DFT results

CsNiBr<sub>3</sub> (space group No. 194) / DFT-r2SCAN / magnetic moment: 0.40 μB per atom
VOF<sub>2</sub> (space group No. 44), isolated sheet, 1-layer / LDA+U / magnetic moment: 0.25 μB per atom